Simulation summary

Calculations on Cd2SSe [Pmn21] (on the lattice of Sn2SSe) with r²SCAN+rVV10 yield a frequency of the lowest Γ-point optical mode (negative values denote imaginary frequencies) of 26.10 cm^-1.